Calculated properties

manganese platinum selenide (MnPtSe4) in C2/m by r²SCAN+rVV10 -> density 7.374 g/cm³, mean distance to the nearest neighbour 2.507 Å, lattice constant a 12.64 Å, lattice constant b 3.671 Å, lattice constant c 6.314 Å, β of the conventional cell 119.6 °
Ti4S6TeSe in P1 by r²SCAN+D3(BJ) -> density 3.961 g/cm³, mean distance to the nearest neighbour 2.452 Å, lattice constant a 6.495 Å, lattice constant b 6.783 Å, lattice constant c 6.784 Å, mean distance from the Ti site to its 6 nearest neighbours 2.495 Å
Ta-Cr-Os-Ru compound Ta6CrOsRu4 in Immm by DFT-PBEsol -> density 15.66 g/cm³, mean distance to the nearest neighbour 2.675 Å, lattice constant a 4.363 Å, lattice constant b 6.395 Å, lattice constant c 13.17 Å, mean distance from the Ta site to its 14 nearest neighbours 2.890 Å
La2Co2PbGe3Si2 in Ima2 by DFT-r2SCAN -> density 7.577 g/cm³, mean distance to the nearest neighbour 2.469 Å, lattice constant a 6.234 Å, lattice constant b 12.45 Å, lattice constant c 9.902 Å
CSi4 in I-4m2 by DFT-r2SCAN -> density 2.623 g/cm³, mean distance to the nearest neighbour 2.125 Å, lattice constant a 3.519 Å, lattice constant c 25.43 Å, mean distance from the C site to its 4 nearest neighbours 2.026 Å
Au2NiSn in P4/mmm by DFT-PBEsol -> density 14.46 g/cm³, mean distance to the nearest neighbour 2.809 Å, lattice constant a 3.973 Å, lattice constant c 4.158 Å, mean distance from the Au site to its 12 nearest neighbours 2.853 Å
BAl4NAs4 in Imm2 by DFT-r2SCAN -> density 3.852 g/cm³, mean distance to the nearest neighbour 2.137 Å, lattice constant a 3.800 Å, lattice constant b 19.27 Å, lattice constant c 5.092 Å, mean distance from the B site to its 4 nearest neighbours 2.118 Å
Fe2MnNi5 in Pmmm by DFT-PBEsol -> density 8.814 g/cm³, mean distance to the nearest neighbour 2.463 Å, lattice constant a 3.493 Å, lattice constant b 3.500 Å, lattice constant c 7.091 Å, mean distance from the Mn site to its 12 nearest neighbours 2.502 Å
Ti-Ta compound Ti5Ta in Amm2 by DFT-r2SCAN -> density 6.643 g/cm³, mean distance to the nearest neighbour 2.863 Å, lattice constant a 4.688 Å, lattice constant b 3.004 Å, lattice constant c 14.92 Å, mean distance from the Ta site to its 14 nearest neighbours 3.061 Å
lithium nickel iodide (LiNiI4) in P2/m by r²SCAN+rVV10 -> density 5.343 g/cm³, mean distance to the nearest neighbour 2.715 Å, lattice constant a 6.669 Å, lattice constant b 3.944 Å, lattice constant c 7.049 Å, β of the conventional cell 106.1 °
Ag-Au compound Ag9Au in P4/m by DFT-r2SCAN -> density 11.20 g/cm³, mean distance to the nearest neighbour 2.900 Å, lattice constant a 6.508 Å, lattice constant c 4.089 Å, mean distance from the Au site to its 12 nearest neighbours 2.906 Å
La-Zn-Al-Tl compound La8Zn6AlTl in Fmm2 by DFT-PBEsol -> density 6.679 g/cm³, mean distance to the nearest neighbour 2.799 Å, lattice constant a 8.751 Å, lattice constant b 9.389 Å, lattice constant c 21.00 Å, mean distance from the Zn site to its 2 nearest neighbours 2.552 Å